Au8 Ca1 Ni4 [C2/m], substitutional Pt impurity at the Au site (14-fold site), substituted fraction x = 1/16 | HLE17 | D(E) averaged from about 0.4 eV below to about 0.4 eV above EF: 0.651 states/eV per atom
D022 vanadium trialuminide, substitutional Hg impurity at the Al site (site 2 of 2), substituted fraction x = 1/27 | DFT (LDA) | D(E) averaged from about 0.4 eV below to about 0.4 eV above EF: 0.349 states/eV per atom
Mo1 Rh4 [C2/m], substitutional W impurity at the Mo site, substituted fraction x = 1/6 | DFT-r2SCAN | D(E) averaged from about 0.4 eV below to about 0.4 eV above EF: 1.086 states/eV per atom
Mg1 Ni2 Sc3 [P4/mmm], substitutional Ca impurity at the Mg site, with 11.1% calcium | DFT-PBEsol | D(E) averaged from about 0.4 eV below to about 0.4 eV above EF: 0.797 states/eV per atom
Pt9 Sb1 Y2 [P4/mmm], substitutional Bi impurity at the Sb site, substituted fraction x = 1/4 | r²SCAN+SOC | D(E) averaged from about 0.4 eV below to about 0.4 eV above EF: 0.487 states/eV per atom
Fe4 In1 Ta1 [F-43m], neutral In vacancy, 24-atom supercell | DFT-PBEsol | D(E) averaged from about 0.4 eV below to about 0.4 eV above EF: 0.862 states/eV per atom | spin polarisation of the electronic states near the Fermi level: -1.40 % | net spin magnetisation per cell: 24.06 Bohr magnetons | maximum site-projected spin moment: 1.868 Bohr magnetons
Al3 Hf2 Ru1 [R-3m], neutral Al-on-Hf antisite defect, 24-atom supercell | DFT-PBEsol | D(E) averaged from about 0.4 eV below to about 0.4 eV above EF: 0.721 states/eV per atom
Cu2 Hg1 Se3 Sn1 Te1 [Cm] | DFT-r2SCAN | D(E) averaged from about 0.4 eV below to about 0.4 eV above EF: 0.137 states/eV per atom